DFT results

Formula & Space group & System & Method & Remark & Result \\
\hline
Ga2In2Se3S & Fmm2, orthorhombic & - & PBEsol & - & mean atomic volume 24.0 Å3/atom \\
SnGeSe2 & Pmn21 & +1% uniaxial strain along [100] & r2SCAN+rVV10 & - & unit-cell parameter a 4.003 angstrom; b-axis length 11.24 angstrom; unit-cell edge length c 4.534 angstrom; density 5.688 g cm⁻³; mean nearest-neighbour distance 2.654 angstrom; shortest Sn–X distance (X in the first shell) 2.758 angstrom \\
anti-CdCl2-type yttrium hypocarbide & - & - & PBEsol & - & density of states N(E) averaged over approximately EF ± 0.2 eV 0.932 states/eV per atom; Fermi velocity averaged over the Fermi surface 2.296 10⁵ m/s \\
MgGeSe2 & P4/mmm, tetragonal & - & r2SCAN & - & mean atomic volume 21.3 Å3/atom \\
Ti3Pd13 & P-6m2 & - & EAM (force field) & - & incompressibility 155 GPa \\
YC (yttrium monocarbide) & F-43m, cubic & - & HISS+SOC & - & calculated VBM–CBM gap 0.00 eV \\
Fe3CrTa4 & P4/mmm, tetragonal & - & PBEsol & - & density of states N(E) averaged over approximately EF ± 0.4 eV 0.823 states/eV per atom; spin polarisation in the vicinity of the Fermi level 39.97 %; largest on-site spin moment 1.013 μB \\
TiHgCu2S4 & I-42m, tetragonal & +1.5% uniaxial strain along [100] & r2SCAN & doubtful: two programs disagree under PBEsol & direction-averaged hole mass mh (harmonic mean) 1.078 m_0 \\
In2B2NAs3 & Amm2, orthorhombic & at 6 GPa & HSE06 & doubtful & density of states N(E) averaged over approximately EF ± 0.2 eV 0.254 states/eV per atom \\
HfSn3S3Se5 & P3m1, trigonal & -2% biaxial strain in the (0001) plane & r2SCAN+rVV10 & - & mean atomic volume 24.2 Å3/atom \\
Ni2ZnLu2 & Immm, orthorhombic & -4.5% uniaxial strain along [100] & HSE06 & - & mean atomic volume 17.5 Å3/atom \\
PtCo2Ti3Si3 & Cm, monoclinic & - & PET-OMat-S (machine-learned potential) & - & GH 61.29 GPa; E_VRH 161.3 GPa; Hill-averaged Poisson ratio 0.315; longitudinal wave velocity of the polycrystalline aggregate 5.837 km/s; transverse sound velocity vt of the polycrystalline aggregate 3.031 km/s; θD from the mean sound velocity 409.9 K \\
ZnAt2 & I-42d, tetragonal & - & PBEsol & - & direction-averaged hole mass mh (harmonic mean) 0.378 m_0; GH 6.62 GPa; E_VRH 16.39 GPa; elastic constant C11 15.84 GPa; elastic constant C12 3.53 GPa \\
Hg6S5Se & P31m, trigonal & - & mBJ & - & calculated smallest direct gap 0.588 eV \\
Zr3NbSe5Te3 & P3m1, trigonal & on the lattice of NbMo3Se5Te3 & r2SCAN+D3(BJ) & - & density of states N(E) averaged over approximately EF ± 0.4 eV 0.693 states/eV per atom \\
SnCdSSe & P63mc, hexagonal & - & vdW-DF-cx & - & calculated VBM–CBM gap 0.59 eV \\